Simulation summary

a-InGaO (In:Ga = 1:5), In atom (bonded to 6 O; to 5 O without the defect; 2.86 Å from the defect) at an O vacancy holding two H (charge +2; as one H on metal and a hydroxyl; the missing O was bonded to 1 In and 2 Ga; nearest metals Ga at 1.8 Å, Ga at 1.9 Å, In at 2.3 Å, Ga at 3.1 Å and Ga at 3.3 Å) | r²SCAN (remark: such values missed their lab check, which had only other elements; a learned potential made the glass) | ¹¹⁵In quadrupolar coupling constant C_Q -185 MHz | electric-field-gradient (EFG) asymmetry η 0.73
In2O3 in the amorphous state, In atom (bonded to 6 O at 2.06 to 2.44 Å) (the lower in coupling of 2 such), quenched structure 6, no defects | HSE06 on r2SCAN geometries (remark: such values missed their lab check, which had only other elements; a learned potential made the glass) | ¹¹⁵In quadrupolar coupling constant C_Q -229 MHz
amorphous InGaZnO_x (In/Ga/Zn molar ratio 2/1/3), In atom (bonded to 5 O; 3.11 Å from the defect) at an O vacancy (charge 0; the missing O was bonded to 2 In and 1 Zn; nearest metals In at 1.7 Å, In at 2.2 Å, Zn at 2.4 Å, In at 3.0 Å and In at 3.1 Å) | HSE06 on r2SCAN geometries (remark: such values missed their lab check, which had only other elements; a learned potential made the glass) | ¹¹⁵In quadrupolar coupling constant C_Q -309 MHz
amorphous In-Ga-Zn oxide (In:Ga:Zn = 5:1:6), In atom (bonded to 5 O at 2.09 to 2.36 Å), defect-free, quenched sample 6 | r²SCAN (remark: such values missed their lab check, which had only other elements; a learned potential made the glass) | ¹¹⁵In quadrupolar coupling constant C_Q -188 MHz | electric-field-gradient (EFG) asymmetry η 0.50
amorphous InGaZnO_x (In/Ga/Zn molar ratio 5/1/3), In atom (bonded to 6 O; 3.32 Å from the defect) at an O vacancy holding one H (charge +1; as H on metal; the missing O was bonded to 2 In and 2 Zn; nearest metals Zn at 1.8 Å, In at 2.2 Å, In at 2.2 Å, Zn at 2.9 Å and Zn at 3.5 Å) | LAK on r2SCAN geometries (remark: such values missed their lab check, which had only other elements; a learned potential made the glass) | ¹¹⁵In quadrupolar coupling constant C_Q -247 MHz
amorphous In-Ga-Zn oxide (In:Ga:Zn = 2:1:2), In atom (bonded to 5 O; to 4 O without the defect; 2.67 Å from the defect) at two interstitial H from a split H2 (charge 0; as one H on metal and a hydroxyl; the metals nearest to either H are Zn at 1.6 Å, In at 2.7 Å, In at 2.8 Å, Zn at 2.8 Å and In at 3.1 Å) | r²SCAN (remark: such values missed their lab check, which had only other elements; a learned potential made the glass) | ¹¹⁵In quadrupolar coupling constant C_Q -407 MHz | electric-field-gradient (EFG) asymmetry η 0.33
amorphous In-Ga-Zn oxide (In:Ga:Zn = 3:2:1), In atom (bonded to 6 O; 3.02 Å from the defect) at interstitial H (charge -1; as a hydroxyl; nearest metals Ga at 2.3 Å, In at 2.5 Å, Ga at 2.5 Å, In at 2.6 Å and In at 2.9 Å) | HSE06 on r2SCAN geometries (remark: such values missed their lab check, which had only other elements; a learned potential made the glass; metals trap two of the electrons, and in HSE06 such forms are almost never as stable as charge +1; includes a lasting rearrangement of the glass; the sign means little, as η is near 1) | ¹¹⁵In quadrupolar coupling constant C_Q 117 MHz
amorphous In-Zn oxide (In:Zn = 2:1), In atom (bonded to 5 O and 1 H; to 6 O without the defect; 2.40 Å from the defect) at an O vacancy holding two H (charge 0; as two H on metals; the missing O was bonded to 4 In; nearest metals In at 1.7 Å, In at 2.4 Å, In at 2.4 Å, In at 2.8 Å and Zn at 3.7 Å) | HSE06 on r2SCAN geometries (remark: such values missed their lab check, which had only other elements; a learned potential made the glass; includes a lasting rearrangement of the glass) | ¹¹⁵In quadrupolar coupling constant C_Q -92 MHz